{"compound": "Ba3Er2O6", "space_group": "Cmce", "method": "HSE06", "remark": "4f levels left out", "calculated energy gap [eV]": 3.98}
{"compound": "BiY3S6", "space_group": "P2_1/m, monoclinic", "method": "HSE06", "calculated energy gap [eV]": 2.73}
{"compound": "PrCuSe2", "space_group": "P21/c", "method": "r2SCANh", "remark": "4f levels left out", "calculated energy gap [eV]": 1.66}
{"compound": "tetragonal Ru2Ge3", "method": "HSE06", "calculated energy gap [eV]": 0.78, "experiment": "band gap = 0.34 eV (tetragonal high-temperature phase, high-temperature phase, gap derived from resistivity, resistivity vs temperature)"}
{"compound": "In3Au4Gd", "space_group": "Im-3m, cubic", "method": "PBE", "calculated energy gap [eV]": 0.00}
{"compound": "C54 titanium digermanide", "space_group": "Fddd, orthorhombic", "method": "r²SCAN", "calculated energy gap [eV]": 0.00, "experiment": "band gap = 0 eV (metallic, no gap)"}
{"compound": "alpha-mercuric sulfide", "method": "DD-RSH-CAM with spin-orbit coupling", "calculated energy gap [eV]": 2.37, "experiment": "band gap = 2.0 eV (α (cinnabar, hexagonal))"}
{"compound": "FeHPO3", "space_group": "C2/m", "method": "r2SCAN+U", "calculated energy gap [eV]": 2.82}